[Stillinger-Weber (force field)] (100) ZnCd4S5 surface (space group Imm2), 8.1 Å slab: surface formation energy = 0.95 J/m2
[LDA] (11-20) Ni5PtCo surface (space group R3m), 6.4 Å slab (remark: doubtful: it includes the strain energy of another functional's geometry): surface formation energy = 3.02 J/m2
[EAM (force field)] (110) Ag4Au surface (space group I4/m), 4.5 Å slab: surface formation energy = 1.08 J/m2
[AM05] (100) SnHgNa2Se4 surface (space group I-4), 6.7 Å slab (remark: doubtful: it includes the strain energy of another functional's geometry): surface formation energy = 0.25 J/m2